- gaseous MoHF5, name: pentafluorohydridomolybdenum: binary-encounter-Bethe (BEB) theory on G0W0 levels//ωB97X-D3(BJ) (remark: not checked against measurements) rate coefficient for ionization by electron impact (Maxwell–Boltzmann distribution, k_BT_e = 2 eV) 3e-17 m³/s, rate coefficient for ionization by electron impact (Maxwell–Boltzmann distribution, k_BT_e = 3 eV) 4.9e-16 m³/s, rate coefficient for ionization by electron impact (Maxwell–Boltzmann distribution, k_BT_e = 5 eV) 5.5e-15 m³/s, rate coefficient for ionization by electron impact (Maxwell–Boltzmann distribution, k_BT_e = 10 eV) 4.4e-14 m³/s